cluster of 4 Ag atoms on W(110) precovered with 0.5 ML of O at threefold sites in a (2×1) pattern, lowest flat-lying form; r2SCAN+rVV10; minimum intra-cluster Ag-Ag bond length 2.56 Å; shortest distance to a surface O atom 2.32 Å; cluster charge by Bader (QTAIM) partitioning 0.30 e; μ_spin(cluster), Hirshfeld 0.0 μB; E_adh (vs. isolated cluster at its as-adsorbed geometry, positive if bound) 5.15 eV